DFT results

crystal & space group & theory & ΔE$_{f}$ [eV atom⁻¹] \\
\hline
RbMnOF & No. 9 & r2SCAN & -2.2 \\
BaSiB$_{2}$O$_{6}$ & No. 1 & r2SCAN & -2.9 \\
UVF$_{6}$ & No. 148 & r2SCAN+U & -3.6 \\
BaMgS2 & P212121 & r2SCAN & -2.0 \\
NiBi2 & C2/m & r2SCAN+rVV10 & 0.0 \\
PtSn2S6 & P-31m & r2SCAN & -0.5 \\
Fe$_{2}$SiO$_{6}$ & No. 149 & r2SCAN+U & -1.8 \\
LaSb$_{3}$F$_{12}$ & No. 8 & r2SCAN+D3 & -3.0 \\